- Sn substituting for Ni at the (110) twin boundary in MnP-type NiSi, substituting on the most compressed Ni site, one solute atom per 0.68 nm²: r²SCAN (remark: not checked against measurements) segregation energy from a substitutional site in bulk NiSi (negative if bound) -0.19 eV